{"compound": "Mg3PdGa", "space_group": "Pmmn", "method": "LAK", "electronic DOS in a window of about ±0.4 eV centered on the Fermi energy [states/eV per atom]": 0.332}
{"compound": "YWN3", "space_group": "Pmc21", "system": "(010) surface, 17.7 Å film", "method": "TASK", "valence band maximum below the vacuum level [eV]": 4.77}
{"compound": "BaSi", "space_group": "Pnma", "system": "(010) surface, 4.1 Å film", "method": "SevenNet-0 (machine-learned potential)", "surface energy γ [J m⁻²]": 0.32}
{"compound": "D022 vanadium trialuminide", "space_group": "I4/mmm", "system": "gallium substituting for vanadium (Ga(V)), 1 of 9 replaced", "method": "DFT-r2SCAN", "energy of substitution [eV]": 2.88}
{"compound": "SrRh2As2", "space_group": "I4/mmm", "system": "Pb substituting for As, 1 in 10", "method": "DFT-HSE06", "energy of substitution [eV]": 1.21}
{"compound": "Na9TaV2Te12", "space_group": "P3m1", "method": "PET-MAD-S 1.6 (machine-learned potential)", "formation energy from the elements [eV/atom]": -0.78}
{"compound": "WZrSe3Te", "space_group": "P-3m1", "system": "indium substituting for zirconium (In(Zr)), 16.7% In doping", "method": "DFT (LDA)", "electronic DOS in a window of about ±0.4 eV centered on the Fermi energy [states/eV per atom]": 0.275}
{"compound": "YIr6Ge3Si", "space_group": "P-6m2", "method": "LAK", "electronic DOS in a window of about ±0.4 eV centered on the Fermi energy [states/eV per atom]": 0.315}